| compound | symmetry | case | theory | remark | result |
|---|---|---|---|---|---|
| CH$_2$CC on Ir(211) | - | - | optB88-vdW//rev-vdW-DF2 | the same calculation in rev-vdW-DF2 missed its lab check | formation energy w.r.t. CH$_4$(g) + H$_2$(g) 2.50 eV |
| the reaction Ru(C2H5)Cp(CO)2* → Ru(cyclo[CCHCHCHCH])(C2H5)(CO)2* + H* on Ru(10-15) | - | - | rev-vdW-DF2 | this method puts whole depositions too far uphill | Δ$_r$E for separately adsorbed species -1.56 eV |
| SiC | P6$_3$mc, #186 | 4H phase, stretched in the [2-1-13] direction, transverse and shear stresses relaxed | r2SCAN | - | lateral strain ε$_{lat}$ normal to the plane containing the load axis and [01-10] at 1% longitudinal tensile strain -0.1 %; lateral strain ε$_{lat}$ normal to the plane containing the load axis and [01-10] at 2.5% longitudinal tensile strain -0.4 %; lateral strain ε$_{lat}$ normal to the plane containing the load axis and [01-10] at 5% longitudinal tensile strain -0.7 %; lateral strain ε$_{lat}$ normal to the plane containing the load axis and [01-10] at 7.5% longitudinal tensile strain -1.0 %; lateral strain ε$_{lat}$ normal to the plane containing the load axis and [01-10] at 10% longitudinal tensile strain -1.4 %; lateral strain ε$_{lat}$ normal to the plane containing the load axis and [01-10] at 12.5% longitudinal tensile strain -1.7 % |
| sapphire (Al$_2$O$_3$) | - | As$_{Al}$ center | r2SCAN with HSE06 band edges | an unsure finite-size correction; the host's gap may be too narrow | (2-/4-) level relative to the valence band maximum 7.62 eV; (2-/4-) level's depth below the conduction band minimum 0.49 eV |
| the reaction Ti(N(CH3)2)2Cl2* → Ti(N(CH3)2)Cl2* + N(CH3)2* on Si-terminated C54-TiSi2(111) precovered with 17.6 Si per nm² | - | 1.36 nm² cell | harmonic transition-state theory on optB88-vdW//rev-vdW-DF2 | the same calculation in rev-vdW-DF2 missed its lab check on clean surfaces' barriers; the surface itself rearranges; the layer rearranges into a lower form than its reference; the layer has a lower arrangement that the search missed; the saddle has no imaginary mode on a rigid slab; counts from the reactant's rearranged layer; the search may have missed a lower arrangement of the layer; DFT didn't follow the whole path | log10 of the forward rate constant in s⁻¹ at 200 °C 10.7; log10 of the forward rate constant in s⁻¹ at 300 °C 10.9; log10 of the forward rate constant in s⁻¹ at 400 °C 11.0; log10 k$_b$ (s⁻¹ per site, unit coverages) at 300 °C -1.7 |
| aqueous-phase rupture of the Si–O linkage by the HF$_2$⁻ ion in aluminum silicate modeled as the cluster Si(OH)$_3$-OAl(OH)$_2$(H$_2$O) | - | 3 additional explicit water molecules, 1 M etchant, associative mechanism | r2SCAN-D4/SMD//B3LYP-D4 | this method missed its lab check; the change with temperature is unreliable; the metal has fewer neighbors than in many solids, so may react far more easily than its film; the metal may hold too few waters; forms with a further bridge, which can be much lower, were left out | log10 k (Eyring, per bond, k in s⁻¹, 80 °C, 1 M etchant) 4.8 |
| isolated system of one neutral lithium atom and one neutral neon atom | - | pair energy minus the sum of the isolated-atom energies, lowest state found | scalar-relativistic CCSD(T) | not checked against measurements | interatomic potential at 0.6 Å 72.38 eV; interatomic potential at 0.7 Å 44.34 eV; interatomic potential at 0.8 Å 26.62 eV; interatomic potential at 0.9 Å 15.91 eV; interatomic potential at 1 Å 9.512 eV; interatomic potential at 1.1 Å 5.707 eV |
| TiN(111) covered by 2/3 ML O + 1/3 ML OH, both on the N sites that continue the bulk lattice | - | Hf atom (bonded to 4 O, and to O of the surface) of intact adsorbed Hf(OMe)4, adsorbate coverage of 1.08 per nm² | r2SCAN ΔSCF on r2SCAN+rVV10 geometries | its lab check passed, but had no case like this; an idealized termination; its calibration, in a metal, may not carry over; the hole is probably overscreened in this small cell; less sure for a transition metal in a compound | binding energy E$_b$ of the hafnium 4f7/2 level with respect to the Fermi energy after calibration to one experimental line 17.00 eV |
| N on O's site in amorphous Ga-Zn oxide (Ga:Zn = 5:1) | - | at an O site originally bonded to Ga at 1.82 Å, Ga at 1.84 Å, Ga at 1.95 Å | HSE06 (relaxed in HSE06) | a learned potential made the glass; not checked against measurements, and a related check on crystals missed; one site in one model; may include the glass's own relaxation; includes a lasting rearrangement of the glass | (+/0) level's depth below the conduction band minimum 0.38 eV; (+/-) level relative to the valence band maximum 2.60 eV; (+/0) level relative to the valence band maximum 3.02 eV |
| zinc-blende Si$_{0.5}$Ge$_{0.5}$ | - | Ta$_{Si}$ center, ordered alloy, ground-state structure in each charge state | HSE06 | not checked against measurements | lowest principal value of the elastic dipole tensor for q = +1, E$_F$ = E$_{VBM}$ (positive = expansive) -11.5 eV; second-largest principal value of the elastic dipole tensor P$_{ij}$ at q = +1 with the Fermi level at the valence band edge (positive sign for expansion) -0.7 eV; P$_{max}$(q = +1, E$_F$ = E$_{VBM}$), largest eigenvalue of the elastic dipole tensor (positive = expansion) 7.1 eV |
| amorphous In-Ga-Zn oxide (In:Ga:Zn = 1:1:2) | - | O atom (bonded to 3 In and 1 Zn; 3.01 Å from the defect) at an O vacancy (charge +2; the missing O was bonded to 1 Ga and 2 Zn; nearest metals Zn at 1.9 Å, Zn at 2.1 Å, Ga at 2.6 Å, Ga at 3.1 Å and Zn at 3.2 Å) | LAK on r2SCAN geometries | such values missed their lab check; a learned potential made the glass | nuclear quadrupole coupling constant C_Q of ¹⁷O 3.16 MHz |
| beta-Si3N4 | P63/m | Mn on Si's site | DD-RSH-CAM | - | nearest-neighbor Mn-N distance (charge state +3) 1.80 Å; Mn dopant offset from the lattice site at q = +3 0.09 Å; nearest-neighbor Mn-N distance (charge state +2) 1.81 Å; Mn dopant offset from the lattice site at q = +2 0.07 Å; nearest-neighbor Mn-N distance (charge state +1) 1.81 Å; Mn dopant offset from the lattice site at q = +1 0.07 Å |
| ordered Hf$_{0.5}$Zr$_{0.5}$O$_2$ | Pc, #7 | (Si$_{Hf}$ + F$_{O}$) complex, polar orthorhombic phase, Hf and Zr in alternate (001) planes, charge -1, on the O site with 2 Hf at 2.13 to 2.25 Å and 2 Zr at 2.13 to 2.26 Å, atom: Si with 3 O at 1.73 to 1.80 Å, part of the defect | r2SCAN ΔSCF | such values missed their lab check; the frozen core may make Si's shifts 10 to 20% too large | Si 2p XPS chemical shift vs. Si on the Hf site (q = 0) -2.86 eV; initial-state component of the Si 2p XPS chemical shift, referenced to silicon substituting for hafnium in the 0 charge state -2.27 eV; final-state component of the Si 2p CLS (vs. Si_Hf with q = 0) -0.59 eV |
| low-density non-crystalline InGaZnO$_4$ (mass density 5.24 g/cm³) | - | O atom (bonded to 1 In, 1 Ga and 2 Zn; 3.01 Å from the defect) at interstitial H (charge -1; as a hydroxyl; nearest metals Zn at 2.4 Å, In at 2.6 Å, In at 3.0 Å, Ga at 3.2 Å and Ga at 3.2 Å) | r2SCAN | not checked against measurements; a learned potential made the glass; metals trap two of the electrons, and in HSE06 such forms are almost never as stable as charge +1; includes a lasting rearrangement of the glass; without the cell's charged background, about 0.2 eV higher per unit of positive charge; with the core hole its sign may differ | initial-state oxygen 1s core-electron binding energy minus its mean value in the film without defects -0.13 eV; change in the atom's initial-state O 1s binding energy on introducing the defect -0.16 eV |
| substitutional N at the Mo site 3.1 Å below the Si-terminated (112) surface of tetragonal MoSi$_2$ | - | N moves off-site on relaxation | r2SCAN+rVV10 on rescaled rev-vdW-DF2 geometries | the same calculation in rev-vdW-DF2 missed its lab check on pure metals | substitutional impurity formation energy (μ_N set by gaseous NH$_3$ minus 3/2 H$_2$, μ_Mo by bulk solid Mo) 4.03 eV; impurity segregation energy, E(this site) − E(same site type 5.0 Å deep) -1.28 eV |
| gas-phase dissociative electron attachment e⁻ + InMe(OtBu) → InMe + OtBu⁻ | - | - | B2GP-PLYP-D3(BJ)//ωB97X-D3(BJ) | not checked against measurements | thermochemical threshold E$_{th}$(0 K) 0.18 eV |
| gaseous TeH(NCO) | - | name: hydrido(isocyanato)tellurium | binary-encounter-Bethe (BEB) theory on Hartree-Fock orbitals with an ωB97M-V threshold | not checked against measurements | electron-impact ionisation rate coefficient for Maxwellian electrons at kT = 2 eV 3.9e-16 m³/s; electron-impact ionisation rate coefficient for Maxwellian electrons at kT = 3 eV 2.6e-15 m³/s; electron-impact ionisation rate coefficient for Maxwellian electrons at kT = 5 eV 1.4e-14 m³/s; electron-impact ionisation rate coefficient for Maxwellian electrons at kT = 10 eV 6.7e-14 m³/s |
| a-InZnO (In:Zn = 1:3) | - | O atom (bonded to 2 In and 2 Zn at 1.97 to 2.21 Å), defect-free, melt-quenched sample 2 | r2SCAN | such values missed their lab check; a learned potential made the glass; the sign means little, as η is near 1 | nuclear quadrupole coupling constant C_Q of ¹⁷O 2.55 MHz; electric field gradient asymmetry parameter 0.93 |
| CaSi | Cmcm, #63 | ideal stoichiometry | RPBE + transition-state theory with r2SCAN vibrations | the same calculation in r2SCAN missed its lab check on diffusion in compounds; a lower path may exist | activation energy for net-transport (non-tracer) diffusion of Si along the c axis at 300 °C 1.83 eV; log10 of the mass-transport (non-tracer) diffusion coefficient of Si along the c axis in cm²/s at 100 °C -26.6; log10 of the mass-transport (non-tracer) diffusion coefficient of Si along the c axis in cm²/s at 300 °C -18.0; log10 of the mass-transport (non-tracer) diffusion coefficient of Si along the c axis in cm²/s at 400 °C -15.6 |
| gas-phase reaction GeH3(SH) → GeH2 + H2S | - | - | PBE0-D3(BJ) | not checked against measurements | reaction enthalpy at 298 K 196.5 kJ mol⁻¹; ΔS$_{rxn}$ at 298 K and 1 bar 139 J/(mol K) |
| gas-phase dissociation InMe3(OMe2) → InMe3 + Me2O | - | - | PBE0-D3(BJ)//ωB97X-D3(BJ) | not checked against measurements | bond dissociation energy at 0 K 0.47 eV |
| a free-standing (-111) film of 2 cation layers cut from monoclinic (P21/c) HfO2 | - | with 4 × (O replaced by 2 F) on each face per 44 Å² cell | one-shot HSE06 on r2SCAN+rVV10 orbitals and geometries | not checked against measurements; it may have no barrier to the lower form; only metastable; the k-mesh can miss a band edge | electron affinity E$_{vac}$ − E$_C$ (bulk E$_C$, avg. of both faces) 5.08 eV |
| Pt(MeCp)Me3 adsorbed on bare bixbyite Y2O3(111) | - | molecular adsorption, coverage 0.52 nm⁻² | ωB97M-V//r2SCAN+rVV10 | not checked against measurements; partly dissociated, with a bond stretched by over 18% | electronic adsorption energy ΔE$_{ads}$, exothermic negative -1.47 eV |
| bare Cu(111) | - | surface Cu atom (bonded to 9 Cu, and to N of the adsorbate; 0.1 Å above the adsorbate-free surface's top heavy atom; one of 2 alike) beside intact adsorbed NF2, coverage 1.14 per nm² | RPBE ΔSCF on r2SCAN+rVV10 geometries | its lab check passed, but had no case like this | binding energy E$_b$ of the copper 2p3/2 level with respect to the Fermi energy after calibration to one experimental line 932.70 eV; Cu 2p3/2 chemical shift referenced to the substrate's own Cu 2p3/2 line -0.11 eV |